DFT results

formula; symmetry; case; theory; remark; result
Cd3SSeTe; P3m1; -1.5% biaxial strain in the (0001) plane; DFT (PBEsol); -; "strain energy 3.741 meV atom⁻¹; avg. in-plane stress (+ = tension) -1.261 GPa"
MoW₂O₉; Cmmm, #65; +1% biaxial strain in the (010) plane; DFT (PBE); -; "strain energy 4.022 meV atom⁻¹; avg. in-plane stress (+ = tension) 4.438 GPa"
α-cristobalite SiO₂; P4₁2₁2, #92; +2% uniaxial strain along [110]; DFT (PBE); doubtful: the reference from which the result counts may be unsound; "strain energy 0.999 meV atom⁻¹; longitudinal stress in uniaxial tension (+) or compression (−) 1.071 GPa"
MoW₂S₅Se; -; 2D sheet, +1% uniaxial strain along a shortest lattice vector; GFN1-xTB (tight binding); -; "strain energy 0.929 meV atom⁻¹; uniaxial membrane stress (negative in compression) 0.971 N/m"
SnAlMg₆; P6̄m2, #187; +2.25% biaxial strain in the (11-20) plane; SevenNet-l3i5 (machine-learned potential); -; "strain energy 2.606 meV atom⁻¹; avg. in-plane stress (+ = tension) 0.863 GPa"
BiTe; P3̄m1, #164; +3% shear strain between [0001] and [1-100]; GFN1-xTB (tight binding); -; "strain energy 5.556 meV atom⁻¹; shearing stress 1.866 GPa"
AlNbTiC; P3̄m1, #164; +1.5% biaxial strain in the (0001) plane; PET-MAD-S 1.6 (machine-learned potential); -; "strain energy 5.883 meV atom⁻¹; avg. in-plane stress (+ = tension) 4.419 GPa"
PbSiGe₂; P4̄m2, #115; +0.5% uniaxial strain along [110]; PET-MAD-S 1.6 (machine-learned potential); -; "strain energy 0.096 meV atom⁻¹; longitudinal stress in uniaxial tension (+) or compression (−) 0.262 GPa"
PtSnSe₄; -; 2D sheet, +2.25% biaxial strain in its plane; optB88-vdW; -; "strain energy 10.42 meV atom⁻¹; mean in-plane 2D stress (positive = tensile) 1.693 N/m"
GeSiO4; Cmmm; +0.75% uniaxial strain along [100]; DFT (PBEsol); -; "strain energy 0.615 meV atom⁻¹; longitudinal stress in uniaxial tension (+) or compression (−) 3.569 GPa"
wurtzite GaN; P63mc; +2% uniaxial strain along [0001], other dimensions held; Stillinger-Weber (force field); -; "strain energy 5.250 meV atom⁻¹; longitudinal stress in uniaxial tension (+) or compression (−) 7.286 GPa"
In₂Ca₃As₄; Pnnm, #58; +3% biaxial strain in the (010) plane, other dimensions held; MACE-MPA-0 (machine-learned potential); -; "strain energy 14.06 meV atom⁻¹; avg. in-plane stress (+ = tension) 2.607 GPa"
ringwoodite (Mg₂SiO₄); -; -2% biaxial strain in the (001) plane; rigid-ion Morse (force field); -; "strain energy 8.319 meV atom⁻¹; avg. in-plane stress (+ = tension) -7.174 GPa"
ZnSe; P4/nmm, #129; +1.5% biaxial strain in the (001) plane; PBEsol+D3(BJ)-ATM; -; "strain energy 2.033 meV atom⁻¹; avg. in-plane stress (+ = tension) 1.052 GPa"
Al4PAs2Sb; Pmm2; +1% biaxial strain in the (001) plane; PET-OMat-S (machine-learned potential); -; "strain energy 1.575 meV atom⁻¹; avg. in-plane stress (+ = tension) 1.016 GPa"
MoTe2; -; sheet, +1% biaxial strain in its plane; PET-OMat-S (machine-learned potential); -; "strain energy 2.380 meV atom⁻¹; mean in-plane 2D stress (positive = tensile) 1.016 N/m"
hexagonal LiO; P6₃/mmc, #194; -0.75% biaxial strain in the (0001) plane; DFT (PBEsol); -; "strain energy 0.919 meV atom⁻¹; avg. in-plane stress (+ = tension) -1.772 GPa"
Ge5SiN8; Pm; +0.5% uniaxial strain along [010]; MACE-MPA-0 (machine-learned potential); -; "strain energy 0.297 meV atom⁻¹; longitudinal stress in uniaxial tension (+) or compression (−) 1.550 GPa"
ZrHfSe₄; I4̄m2, #119; +0.75% biaxial strain in the (001) plane; DFT (PBEsol); -; "strain energy 1.792 meV atom⁻¹; avg. in-plane stress (+ = tension) 1.540 GPa"
rutile SnO₂; -; -0.8% uniaxial strain along [001]; PBE+D3(BJ); -; "strain energy 0.771 meV atom⁻¹; longitudinal stress in uniaxial tension (+) or compression (−) -2.426 GPa"
Nb₃TaP₄; C2, #5; -1% uniaxial strain along [100]; DFT (PBEsol); -; "strain energy 1.932 meV atom⁻¹; longitudinal stress in uniaxial tension (+) or compression (−) -3.924 GPa"
ZrSi₅N₈; I4̄, #82; +0.75% biaxial strain in the (001) plane; DFT-LDA; -; "strain energy 0.940 meV atom⁻¹; avg. in-plane stress (+ = tension) 2.002 GPa"
WTa; Cmmm, #65; -3% uniaxial strain along [010]; MACE-MPA-0 (machine-learned potential); -; "strain energy 12.01 meV atom⁻¹; longitudinal stress in uniaxial tension (+) or compression (−) -7.527 GPa"
RuCoNiSi6; Imm2; +4.5% shear strain between [100] and [001]; PET-OMat-S (machine-learned potential); -; "strain energy 3.056 meV atom⁻¹; shearing stress 1.587 GPa"
HgCd₃STe₃; Pm, #6; +1% biaxial strain in the (100) plane; RPBE; -; "strain energy 1.466 meV atom⁻¹; avg. in-plane stress (+ = tension) 0.643 GPa"
alpha-AlH₃; -; -1.5% biaxial strain in the (10-10) plane; revPBE; -; "strain energy 2.358 meV atom⁻¹; avg. in-plane stress (+ = tension) -1.554 GPa"
BaCl2; P-62m; -3% uniaxial strain along [0001], other dimensions held; DFT (PBE); -; "strain energy 4.956 meV atom⁻¹; longitudinal stress in uniaxial tension (+) or compression (−) -1.541 GPa"
Ge2Sb2Se2Te3; Cm; +4.5% biaxial strain in the (001) plane; MACE-MPA-0 (machine-learned potential); -; "strain energy 24.68 meV atom⁻¹; avg. in-plane stress (+ = tension) 2.582 GPa"
WAu₂S₄; P4̄2m, #111; +1.5% uniaxial strain along [110]; PBE+D3(BJ); -; "strain energy 0.732 meV atom⁻¹; longitudinal stress in uniaxial tension (+) or compression (−) 0.677 GPa"
hcp Pd; P63/mmc; +1% biaxial strain in the (10-10) plane; PET-OMAD-S (machine-learned potential); -; "strain energy 1.578 meV atom⁻¹; avg. in-plane stress (+ = tension) 1.830 GPa"
Ti₂ZrBa₃O₉; P4mm, #99; -1% biaxial strain in the (001) plane; DFT (PBEsol); -; "strain energy 2.309 meV atom⁻¹; avg. in-plane stress (+ = tension) -2.712 GPa"
TaK₃O₈; I4̄2m, #121; -1.6% biaxial strain in the (001) plane; DFT (PBEsol); -; "strain energy 2.990 meV atom⁻¹; avg. in-plane stress (+ = tension) -1.805 GPa"